Calculated properties

## BiCu3O2(SeO3)2I in Pmmn
r²SCAN+U+rVV10 results
field gradient Vzz (Bi): -41.9 ×10²¹ V/m²
field gradient's asymmetry (Bi): 0.81
quadrupole coupling size (Bi): 428 MHz
highest NQR line (Bi): 67.3 MHz
field gradient Vzz (Se): -36.7 ×10²¹ V/m²
field gradient's asymmetry (Se): 0.10

## tetragonal Ti2CoIr2CuGa2 in P-4m2, No. 115
DFT-r2SCAN results
quadrupole coupling size (Co): 1.52 MHz
highest NQR line (Co): 0.325 MHz
field gradient Vzz (Cu): -0.34 ×10²¹ V/m²
field gradient's asymmetry (Cu): 0.00
quadrupole coupling size (Cu): 1.79 MHz
highest NQR line (Cu): 0.896 MHz

## V6IrAu in Pm-3
DFT-r2SCAN results
elastic constant (C11): 388 GPa
elastic constant (C12): 103 GPa
elastic constant (C44): 87.4 GPa

## triclinic Mn3GeS7 in P1, No. 1
r²SCAN+rVV10 results
mean Bader basin volume (Mn): 11.1 Å³
mean Bader basin volume (Ge): 12.7 Å³
mean Bader basin volume (S): 25.6 Å³

## monoclinic Tl4CeS4 in C2/m, No. 12
r²SCAN+rVV10 results
energy above hull: 0.0 meV/atom
cohesive energy: 3.90 eV/atom
density: 7.21 g/cm³
formation energy with spin-orbit coupling: -0.953 eV/atom

## monoclinic CrSiO3 in C2/c, No. 15
r²SCAN+U results
electron density of states mass: 3.1 m_e
effective density of conduction states at 300 K: 1.4e+20 per cm³
distance to the next conduction band of its spin: 0.75 eV
hole mass: 7.3 m_e
hole density of states mass: 9.5 m_e
effective density of valence states at 300 K: 7.3e+20 per cm³

## triclinic Rb2PbPu3O12 in P-1, No. 2
r²SCAN+U results
net spin moment (with spin-orbit coupling): 1.91 μB per formula unit

## tetragonal SrLa2Cr2O7 in I4/mmm, No. 139
r²SCAN+U results
distance to the next valence band of its spin: 0.00 eV